Simulation summary

Crystal; Symmetry; Functional; Remark; Enthalpy of formation [eV per atom]
C14H18Au2Cl4N2; #12; PBEsol+D3(BJ); doubtful: it includes the strain energy of another functional's geometry; -0.14